Simulation summary

At the DFT-LDA level, ScFeO$_{3}$ (space group R$\bar{3}$c) (remark: doubtful: it includes the strain energy of another functional's geometry) shows a heat of formation of -2.65 eV atom⁻¹.

At the DFT (PBEsol) level, RbMnBi (space group P4/nmm) (remark: not the ground state) shows a calculated energy gap of 0.00 eV.

At the r²SCAN+rVV10 level, AgCu$_{2}$ (space group Cmcm) shows a calculated energy gap of 0.00 eV.

According to rVV10, crystalline borazine (BNH$_{2}$) (at 1 GPa) has a harmonic mean of the directional hole effective masses of 5.304 mₑ.